{"compound": "Sb2AsS2", "space_group": "C2/m", "method": "HSE06+D3", "formation energy [eV/atom]": -0.2}
{"compound": "tetragonal TlSr₂Nb₃O₁₀", "space_group": "No. 123", "method": "r2SCANh", "formation energy [eV/atom]": -2.9}